Calculated properties

slab model of the monoclinic Hf0.5Zr0.5O2 (001) surface (P21/c, free-standing, 6 cation layers), Hf and Zr in alternate planes, 2×1 cell, bare, doped with 1 Ti for Hf per 53 Å² cell, dopants in the outermost cation layer at the face with the lower vacuum level before doping by PBEsol on r²SCAN+rVV10 geometries (remark: not checked against measurements; includes a lasting rearrangement of the host) → energy of solution of rutile TiO2 with formation of monoclinic HfO2 -0.688 eV per Ti, doping-induced shift in the vacuum-level offset (high-E_vac side minus low-E_vac side, as assigned before doping) -0.31 eV
clean platinum (111) surface, ordered monolayer of the phosphonic acid C18H39O3P (R-PO(OH)2 → RPO3H* + ½ H2, R = octadecyl), 3.75 molecules/nm², 1 per cell by BEEF-vdW on rev-vdW-DF2 geometries (remark: this kind of calculation missed its lab check; such changes were mostly too negative) → work function difference (coated minus uncoated) -1.60 eV
polar orthorhombic ZrO2 doped with 6.25% Sc (cation-site basis) with both compensating (1.56%) and uncompensated (3.12%) vacancies on the O sites, zero stress, single Zr30Sc2O61 SQS, homogeneous polarization switching via Pbcm, O ions crossing the cation planes by r²SCAN (remark: not checked against measurements) → ferroelectric switching barrier 141.2 meV per formula unit, energy of the switched state relative to the initial state, with the dopant sites unchanged 13.9 meV per formula unit, spontaneous polarization Ps (half the switched charge along c) 67.5 μC/cm2
tantalum(III) nitride (space group P-62m), vacancy-assisted Au migration, Ta-site substitutional–vacancy pair, vacancy also on the Ta site by optB86b-vdW on r²SCAN geometries (remark: not checked against measurements; may not be converged with the cell's size) → impurity–vacancy binding energy (positive if attractive) 0.32 eV
hydroxyl-covered wurtzite-type ZnO(0001) bearing 5.6 bridge-bonded OH groups per square nanometer, surface O atom (bonded to Zn, and to Zn of the adsorbate; accepting an H bond from O; 0.7 Å above the adsorbate-free surface's top heavy atom) beside the adsorbed product of the step O-ZnEt* + H2O2 → O-Zn(OEt)* + H2O (earlier: ZnEt2 binds at O-H and loses Et as C2H6), coverage 0.92 × 10¹⁴ cm⁻² by PBEsol ΔSCF on r²SCAN+rVV10 geometries (remark: its lab check passed, but had no case like this; the slab has an unscreened polarization field; the slab's own field lowers the top's lines by roughly 0.2 eV against the substrate's; the product may have lower forms) → BE(O 1s) relative to E_vac of the surface prior to adsorption (single-line experimental calibration) 531.90 eV, O 1s CLS relative to the substrate component -1.62 eV
HfSiO4 (space group I41/amd), Al on Si's site next to a vacancy of O, charge 0, spin 1/2, about Cs symmetry, nucleus: O with 1 Si at 1.65 Å and 2 Hf at 2.15 to 2.24 Å, 3.85 Å from the atom with the most spin by HSE06 (remark: the sign means little, as η is near 1) → ¹⁷O CQ 3.52 MHz, η 0.97
an extra F atom in amorphous Ru70Ta30, in one cell, at the most stable site, with nearby atoms Ta 2.22, Ta 2.28, Ta 2.29, Ta 2.29, Ru 2.41 Å away, without zero-point energy by r²SCAN (remark: not checked against measurements; a most stable site has a host atom moved to another place, and a lower one may have been missed; a learned potential made the glass) → absorption energy per atom at the most stable site relative to F2 gas -2.15 eV
wurtzite AlN (space group P63mc), Hf on Al's site next to Y on Al's site, charge -1, spin 1, about Cs symmetry, nucleus: N with 3 Al at 1.86 to 1.88 Å, 1 Hf at 2.12 Å and 1 Y at 2.97 Å, 2.12 Å from the atom with the most spin by r²SCAN on HSE06 geometries (remark: in a test radical the isotropic part was over 25% off the all-electron value) → ¹⁴N isotropic hyperfine coupling constant 7.24 MHz, ¹⁴N anisotropic hyperfine constant b (A∥ = a + 2b) -0.91 MHz
(Lu, H) co-doped rutile TiO2 (1 Ti-site Lu and 1 interstitial H in 16 f.u.), lowest-energy config. found, stress = 0, SG P1, ideal rutile axes, a ≤ b by LDA (remark: not checked against measurements; the rutile cell can't hold a distortion that may lower it) → cell parameter a 4.530 Å, b 4.627 Å, c 2.950 Å, cell volume divided by the number of formula units 30.92 Å3, maximum deviation from 90° of the angles between lattice vectors 0.7 deg
ruthenium monosilicide (space group Pm-3m), fully relaxed (110)[1-11] shear deformation by r²SCAN (remark: past the first instability in r2SCAN) → strain along the plane normal under 14% shear 2.3 %, strain along the plane normal under 17.5% shear 3.5 %, strain along the plane normal under 19.8% shear 4.4 %, strain along the plane normal under 21% shear 4.9 %, strain along the plane normal under 22.8% shear 5.7 %, strain along the plane normal under 24.5% shear 6.3 %
elementary reaction MoF5(ads) + SiI3(ads) → MoF4(ads) + SiFI3(ads) on Mo/Si-terminated tetr-MoSi2(110) by harmonic transition-state theory on RPBE//rev-vdW-DF2 (remark: only an estimate, as no saddle converged; further bonds break past the saddle) → log10 of the forward rate constant in site⁻¹ s⁻¹ at 200 °C and unit coverages 3.3, log10 of the forward rate constant in site⁻¹ s⁻¹ at 300 °C and unit coverages 5.0, log10 of the forward rate constant in site⁻¹ s⁻¹ at 400 °C and unit coverages 6.3, log10(k_rev/s⁻¹) at 300 °C, per site at unit coverages -1.7
the reaction AlH2(Me-amd)* → AlH2* + Me-amd* on Al/Cu-terminated θ-CuAl2(101), Me-amd: N,N'-dimethylacetamidinate by RPBE//rev-vdW-DF2 → intrinsic activation energy of the surface step, from the adsorbed reactant 0.31 eV, transition-state level on the energy profile, with the gas-phase reactant as zero 0.07 eV
second transition state in the aqueous cleavage of the Si-O bond of Si(OH)3-OH by water (helped by F⁻), 3 further explicit waters, etchant at 1 mol/L, associative path; at this point: 2 H transfers by B3LYP-D4/C-PCM → Si–O_LG distance (LG: leaving group) 1.810 Å, imaginary frequency magnitude 560 cm-1
gaseous BaI2, name: barium diiodide by binary-encounter-Bethe (BEB) theory on Hartree-Fock orbitals with an ωB97M-V threshold (remark: this method missed its lab check; too low, as an outer core shell is left out) → peak electron-impact TICS 17.4 Å²
a single C adatom on W(211) by transition-state theory on r²SCAN+rVV10 with PBEsol's prefactor (remark: this method missed its lab check on barriers; the program warned about an electronic state; the slab's magnetism may be an artefact) → k_hop per path along the easiest direction (T = 25 °C) 0.10 s⁻¹, k_hop per path along the easiest direction (T = 100 °C) 63 s⁻¹, k_hop per path along the easiest direction (T = 250 °C) 92000 s⁻¹, k_hop per path along the easiest direction (T = 400 °C) 5.2e+06 s⁻¹
a-InGaO (In:Ga = 1:1), O atom (neighbours Ga at 1.92 Å (which has 6 O), In at 2.03 Å (4 O), In at 2.20 Å (6 O); 3.03 Å from the defect) at an O vacancy (charge 0; the missing O was bonded to 1 In and 2 Ga; nearest metals In at 1.3 Å, Ga at 1.6 Å, In at 3.5 Å, Ga at 3.5 Å and Ga at 3.5 Å), broadening width 1 eV, energies corrected to reproduce the experimental peak in ZnO by r²SCAN with half a core hole (remark: not checked against measurements; a learned potential made the glass; includes a lasting rearrangement of the glass) → O K-edge absorption cross section at the 1st of 2 peaks 0.93 Mb, O K-edge absorption cross section at the 2nd of 2 peaks 1.02 Mb
hydroxylated m-HfO2(-111) slab, 2.3 OH nm⁻² terminal and 2.3 OH nm⁻² bridging, after exchanging 4.6 OH per nm² for Cl, one impact of a neutral 25 eV Ar atom, perpendicular incidence, target point 0.1 Å from the highest Hf, line 1.97 Å from Cl lying 1.2 Å above the top and 0.10 Å from Hf lying 0.3 Å below the top, substrate at 0 K, snapshot at the projectile's force maximum by r²SCAN molecular dynamics (remark: the total energy wasn't well conserved; one trajectory, not a mean) → E_kin of the projectile 1.91 eV
tetragonal P42/nmc ZrO2 co-doped with Al on 3.12% of cation sites and Cl on 1.56% of anion sites, stress-free, Zr31AlO63Cl SQS supercell, one configuration by HSE06 (remark: not checked against measurements) → theoretical E_gap (counting any defect levels) 5.56 eV
tellurantimony (diantimony tritelluride), Li interstitial, optimal growth conditions for doping, Li at -1.66 eV on a chemical-potential scale where the pure element is 0 by r²SCAN+rVV10 with HSE06 band edges + a hydrogenic model with r²SCAN's band mass (remark: an unsure finite-size correction; a lower state may be missing; not checked against measurements) → defect formation energy at the valence band maximum (q = 0) 0.77 eV
(V_N + F) near the interface of polar-oriented GaN with overlying Si3N4, Ga-face GaN(0001)/Si3N4, interface no. 1, 3.9 Å on the GaN side by HSE06 (remark: one site in one model) → M_tot (spin) for charge state +1 1 μB, F–Ga bond length, the shortest bond of the F atom, in charge state +1 2.011 Å, net atomic charge on the F atom from IAO population analysis, charge state +1 -0.42 e, largest atomic Hirshfeld spin population, on Ga, charge state +1 0.35 μB
Be/Zr co-substituted wurtzite AlN with cation-site fractions of 8.33% Be and 8.33% Zr, cell relaxed to zero stress, single Al40Be4Zr4N48 SQS, all units switched together via the layered hexagonal phase by PBEsol (remark: the same calculation in r2SCAN+rVV10 missed its lab check; real films switch at far lower fields) → ideal coercive field from the steepest point of the switching energy profile, forward 18.1 MV/cm, backward intrinsic coercive field (maximum-slope estimate from the switching path) 19.2 MV/cm
a-InGaZnO (In:Ga:Zn = 2:1:3), O atom (bonded to 4 Zn; to 1 In and 3 Zn without the defect; 2.17 Å from the defect) at an O vacancy (charge +2; the missing O was bonded to 1 In and 3 Zn; nearest metals Zn at 1.9 Å, Zn at 2.1 Å, In at 2.5 Å, Zn at 2.6 Å and Zn at 3.1 Å) by HSE06 on r²SCAN geometries (remark: such values missed their lab check; a learned potential made the glass) → nuclear quadrupole coupling constant C_Q of ¹⁷O 3.32 MHz
amorphous In-Ga-Zn oxide (In:Ga:Zn = 3:1:1), O atom (neighbours Zn at 2.06 Å (which has 4 O), In at 2.14 Å (6 O), In at 2.20 Å (5 O), In at 2.22 Å (5 O); 2.68 Å from the defect) at an O vacancy (charge +2; the missing O was bonded to 2 In and 2 Zn; nearest metals Zn at 2.2 Å, In at 2.5 Å, Zn at 2.6 Å, In at 2.7 Å and Zn at 3.6 Å) by HSE06 ΔSCF on r²SCAN geometries (remark: not checked against measurements; a learned potential made the glass; without the cell's charged background, about 0.2 eV higher per unit of positive charge) → ΔEB(O 1s) with respect to the pristine-film O average 0.55 eV
amorphous In-Ga oxide (In:Ga = 2:1), nearest metal to an H on metal at an O vacancy holding two H (charge +2) by r²SCAN ΔSCF (remark: not checked against measurements; a learned potential made the glass; without the cell's charged background, about 0.2 eV higher per unit of positive charge; some sites include a lasting rearrangement of the glass) → mean Ga 2p core-level binding-energy shift over 5 Ga sites (relative to the Ga mean in the defect-free film) 0.31 eV, Ga 2p CLS (min. of 5 Ga sites, site BE minus average Ga BE in the defect-free film) -0.01 eV, Ga 2p binding energy minus its mean over Ga atoms in the defect-free film, highest of 5 sites where the atom in question is Ga 0.59 eV
aqueous oxidation of an edge Si(OH)F-Si linkage in an H-terminated 10-atom Si cluster that represents the (100) surface, by peracetic acid in the presence of HF, 1 mol dm⁻³ preassociated etchant, 3 further water molecules treated explicitly, oxidation in more than one elementary step by PBE0-D3(BJ)/SMD//B3LYP-D4 (remark: this method missed its lab check; the change with temperature is unreliable) → log10 of the Eyring rate constant per bond (s⁻¹) at 80 °C and 1 M preassociated etchant 3.7
gaseous ScCp2, name: bis(cyclopentadienyl)scandium by binary-encounter-Bethe (BEB) theory on G0W0 levels//ωB97X-D3(BJ) (remark: not checked against measurements) → total ionisation cross section σ_ion for 50 eV electrons 28.3 Å², total ionisation cross section σ_ion for 70 eV electrons 29.4 Å², total ionisation cross section σ_ion for 100 eV electrons 28.3 Å², total ionisation cross section σ_ion for 200 eV electrons 22.1 Å², total ionisation cross section σ_ion for 500 eV electrons 12.8 Å², total ionisation cross section σ_ion for 1000 eV electrons 7.76 Å²
hexagonal lanthanum sesquioxide, pair made of an Al-for-La substitution and a H interstitial, charge 0, spin 1/2, about C1 symmetry, nucleus: La with 7 O at 2.33 to 2.75 Å, 3.86 Å from the atom with the most spin by r²SCAN on HSE06 geometries (remark: this charge is never the stable one; the cell is far too small for this state; the isotropic part lacks core polarization) → isotropic hyperfine constant a_iso of ¹³⁹La 21.5 MHz, axial component T of the ¹³⁹La A-tensor (A∥ = a_iso + 2T) -0.38 MHz
zinc-blende cadmium(II) telluride, Ca-for-Cd substitution, best-case growth conditions for incorporation, μ_Ca = -2.79 eV and μ_Cd = 0 eV with the elemental standard states as zero by r²SCAN+rVV10 with HSE06 band edges (remark: not checked against measurements) → defect formation energy at the valence band maximum (q = +2) 1.50 eV, defect formation energy at the valence band maximum (q = 0) 0.93 eV, defect formation energy at mid-gap 0.93 eV
heavily doped InGaZnO4 (R3m) in which 1.4×10²¹ lutetium atoms per cm³ replace 11.1% of the zinc atoms, host crystal with unmixed Ga and Zn layers at its undoped r2SCAN lattice constants, regularly spaced neutral dopants, without spin-orbit effects by HSE06 on r²SCAN geometries (remark: not checked against measurements) → v_doped/v_undoped (band velocity at the Fermi surface, supercell folding corrected) 1.02, spectral weight of the unfolded band at the Fermi surface 99 %, site-projected band weight on Lu (Fermi surface) 1.0 %, fraction of the band on the replaced host atom prior to doping, at the Fermi surface 0.9 %
reaction Ru(PhEt)(chd)* → Ru(cyclo[C(CHCH3)CHCHCHCHCH])(chd)* + H* on Ru(10-11), PhEt: ethylbenzene, chd: 1,3-cyclohexadiene by harmonic transition-state theory on rev-vdW-DF2 (remark: this method missed its lab check on barriers; an adsorbate's ring lies on the surface, and has nearly left its metal) → log10(k_rev/s⁻¹) at 300 °C, per site at unit coverages -20.6
extra Ti atom in fluorosilicate glass (SiOF) with 7% F, mean of per-cell minimum-energy sites by DD-PBE0 on r²SCAN geometries (remark: not checked against measurements; the glass is a bond-switching model) → (3+/2+) thermodynamic transition level above the valence band edge 2.56 eV, (2+/+) thermodynamic transition level above the valence band edge 6.66 eV, (+/0) thermodynamic transition level above the valence band edge 6.79 eV
monoclinic zirconium(IV) oxide, Pt-for-Zr substitution, total magnetic moment 0 μB for q = -2 and 1 μB for q = -3 by r²SCAN (remark: one charge is never the lowest (negative U); one charge would lose its carrier to a band; from an extrapolated curve; such barriers missed their lab check, and real ones can be far lower) → classical electron trapping barrier from configuration-coordinate potential energy curves, defect charge -2 before capture 0.35 eV, Marcus activation energy for electron capture by the defect in charge state -2 0.36 eV